Formula & Case & Theory & Remark & ¹⁷O quadrupole coupling constant (C_Q) [MHz] \\
\hline
InGaZnO$_{4}$ in a low-density amorphous state at 5.53 g/cm³ & O atom (bonded to 1 In, 1 Ga and 2 Zn; 3.91 Å from the defect) at an O vacancy holding one H (charge -1; as H on metal; the missing O was bonded to 2 In and 1 Ga; nearest metals In at 1.9 Å, Ga at 1.9 Å, In at 2.1 Å, Zn at 3.9 Å and Zn at 3.9 Å) & HSE06 on r2SCAN geometries & such values missed their lab check; a learned potential made the glass; metals trap two of the electrons, and in HSE06 such forms are almost never as stable as charge +1; the sign means little, as η is near 1 & -3.10 \\